Simulation summary

| compound | symmetry | theory | result |
|---|---|---|---|
| BaYPdTe3 | Cmcm, no. 63 | r2SCAN+rVV10 | interband ε2 (3 eV) 8.6; interband ε2 (5 eV) 7.3 |
| MgSiS3 | P2_1/m, no. 11 | r2SCAN+rVV10 | electron mass (along b) 0.17 m_e; electron mass (at 5° from [10−1]) 4.9 m_e; electron mass (at 25° from [101]) 12 m_e |
| Ba2InSbO | P21/m | r2SCAN+rVV10 | energy above hull 45 meV/atom; cohesive energy 4.19 eV/atom; density 5.49 g/cm³; formation energy with spin-orbit coupling -1.640 eV/atom |
| Ce2Tc2Si2C | C2/m | r2SCAN meta-GGA | resistivity times mean free path along worst axis 63.9 ×10⁻¹⁶ Ω m² |
| Zr3NiPt2Ga2Al | Amm2, no. 38 | r2SCAN meta-GGA | states at the Fermi level 0.22 per eV per atom |
| Sc3Sb2Se | Immm, no. 71 | r2SCAN meta-GGA | states at the Fermi level per eV per atom of its element (Sc 3d) 0.62; states at the Fermi level per eV per atom of its element (Sb 5s) 0.003; states at the Fermi level per eV per atom of its element (Sb 5p) 0.084; states at the Fermi level per eV per atom of its element (Se 4p) 0.043 |
| AuAsTe | Cm | r2SCAN+rVV10 | states at the Fermi level 0.32 per eV per atom |
| LuRuB2 | Pnma, no. 62 | r2SCAN meta-GGA | nearest neighbours (B–B) 1.75 Å; nearest neighbours (Ru–B) 2.22 Å; nearest neighbours (Lu–B) 2.56 Å |